DFT results

rev-vdW-DF2 gives the band of the Hf-H stretch of HfH bonded to four O (one mode per cell) at the reacting site after the step O-Hf(OMe)3* → O-HfH(OMe)2* + H2C=O (earlier: Hf(OMe)4 monomer binds at O-H and loses OMe as MeOH) on (101) surface of α-cristobalite SiO₂ with 4.9 Q³ silanols/nm² (1.6 nm² supercell) (remark: the product may have lower forms) a bond length averaged over the stretching bonds of 1.848 angstrom.
r²SCAN+rVV10 predicts that an isolated Ir adatom on Au(111) under 1.5% biaxial tensile strain (remark: functionals disagree on its spin) has a shortest distance to an Au atom at the transition state of the lowest-barrier hop of 2.52 angstrom, an adatom z coordinate at the saddle point of the easiest hop, with the clean surface's topmost atom at z = 0 of 1.66 angstrom, an atoms-in-molecules (AIM) charge at the saddle point of the minimum-barrier hop of 0.04 e and an adatom local spin magnetic moment, magnitude, by Hirshfeld analysis at the saddle of the minimum-barrier hop of 1.49 Bohr magnetons.